Computed values

Calculations on HfZrAuN (Cmcm) with r2SCAN yield a nearest neighbours (Hf–N) of 2.21 Å, a nearest neighbours (Zr–N) of 2.26 Å and a nearest neighbours (Au–Au) of 2.77 Å.

Calculations on MgScAlS4 (Imma) with r2SCAN yield a volume of 20.0 Å³/atom.

Calculations on Zr2Pd9Bi (P4/mmm) with r2SCAN yield a volume of 16.4 Å³/atom.

With r2SCAN, we obtain for CaCrNiP2 (I-4m2) a field gradient Vzz (Ca) of -0.52 ×10²¹ V/m², a field gradient's asymmetry (Ca) of 0.00, a quadrupole coupling size (Ca) of 0.518 MHz, a highest NQR line (Ca) of 0.111 MHz, a field gradient Vzz (Cr) of 0.75 ×10²¹ V/m² and a field gradient's asymmetry (Cr) of 0.00.

Calculations on Fe3Ni5 (Cmmm) with r2SCAN yield an electrons per atom (filled shells, Fe 3d) of 6.7, a band centre from the Fermi level (filled shells, Fe 3d) of -3.29 eV, an electrons per atom (filled shells, Ni 3d) of 8.8 and a band centre from the Fermi level (filled shells, Ni 3d) of -2.46 eV.

Calculations on Ca2Ni2In (C2/c) with r2SCAN yield a formation energy of -0.28 eV/atom.

Calculations on CsNpSn2Br8 (P-1) with r2SCAN+rVV10 yield a sizes of spin moments (with spin-orbit coupling, Np) of 3.61 μB and a net spin moment (with spin-orbit coupling) of 3.88 μB per formula unit.

With r2SCAN, we obtain for EuMg2Si2 (I4/mmm) an electrons per atom (filled shells, Eu 5d) of 1.9, a band centre from the Fermi level (filled shells, Eu 5d) of -3.00 eV, an electrons per atom (filled shells, Eu 4f) of 6.8, a band centre from the Fermi level (filled shells, Eu 4f) of -0.52 eV, an electrons per atom (filled shells, Si 3p) of 3.6 and a band centre from the Fermi level (filled shells, Si 3p) of -2.77 eV.